1. sodium vanadium oxide (NaV₃O₈) (P2₁/m, No. 11): HSE06 magnetization M 0.0 μB per atom
2. Ba1 O5 Si2 (Pnma, No. 62): r2SCAN magnetization M 0.0 μB per atom
3. praseodymium manganese cobalt germanide (PrMnCoGe₂) (I4̄m2, No. 119): r2SCAN (remark: 4f moments left out) magnetization M 0.0 μB per atom
4. bismuth cadmium oxide (Bi₂CdO₄) (I4₁/amd, No. 141): r2SCAN magnetization M 0.0 μB per atom
5. bismuth copper selenide (Bi₄Cu₄Se₉) (Pnma, No. 62): r2SCAN+rVV10 magnetization M 0.0 μB per atom
6. yttrium aluminum titanium oxide (Y₇Al₂₄TiO₄₈) (C2, No. 5): r2SCAN (remark: the magnetic order is undecided) magnetization M 0.0 μB per atom
7. Mg2Mo3O8 (P63mc): r2SCAN+U magnetization M 0.0 μB per atom
8. BaPb(BO3)2 (R-3): r2SCAN magnetization M 0.0 μB per atom
9. lanthanum tantalum oxide (LaTaO₄) (C2/c, No. 15): r2SCAN magnetization M 0.0 μB per atom
10. monoclinic Mo₉O₂₆ (P2/c, No. 13): HSE06 magnetization M 0.0 μB per atom
11. potassium copper tin telluride (K₂Cu₂SnTe₄) (Ibam, No. 72): r2SCAN+rVV10 magnetization M 0.0 μB per atom
12. Fe2 Ge2 Mg2 N1 (C2/m, No. 12): r2SCAN magnetization M 0.0 μB per atom